Calculated properties

| compound | space group | case | functional | DOS near EF (about ±0.4 eV) [states/eV per atom] |
|---|---|---|---|---|
| Ta3SnS6 | #193 | neutral Sn_S center, cell size N_atoms = 40 | vdW-DF2 | 0.324 |
| FeCoSi4 | #166 | neutral V_Fe center, cell size N_atoms = 24 | r2SCAN | 0.447 |